A C atom (in C9H17N2Zr; bonded to H, 2 C and Zr; one of 5 alike) of the adsorbed product of the step ZrCp(NMe2)3 → Zr(C5H5)(NMe2)2* + NMe2* on clean monoclinic HfO2(-111) surface (coverage 0.76 × 10¹⁴ cm⁻²) was studied in r2SCAN ΔSCF on r2SCAN+rVV10 geometries (remark: its lab check passed, but had no case like this; the product may have lower forms), where its BE(C 1s) relative to E_vac of the surface prior to adsorption (single-line experimental calibration) equals 290.19 eV.